Y$_{2}$Rh$_{3}$Si (P6$_{3}$/mmc, No. 194)
functional: PET-OMat-S (machine-learned potential)
volume: 17.5 Å³/atom

Y$_{2}$PdSe (R$\bar{3}$m, No. 166)
functional: r2SCAN
volume: 24.4 Å³/atom

SrZnSi (P$\bar{6}$m2, No. 187)
functional: PBEsol
volume: 23.2 Å³/atom

Cs2PtF6 (P-3m1)
functional: HSE06
volume: 19.5 Å³/atom

Ga$_{2}$Al$_{2}$PSbAs$_{2}$ (Pm, No. 6)
functional: GFN1-xTB (tight binding)
volume: 23.5 Å³/atom

Y$_{2}$LuScO$_{6}$ (P2$_{1}$/c, No. 14)
functional: MACE-MPA-0 (machine-learned potential)
volume: 13.1 Å³/atom

AuCu$_{2}$Al$_{3}$ (P4/mmm, No. 123)
functional: r2SCAN
volume: 14.2 Å³/atom

Sm$_{2}$S$_{3}$ (Pnma, No. 62)
functional: MACE-MPA-0 (machine-learned potential)
volume: 23.1 Å³/atom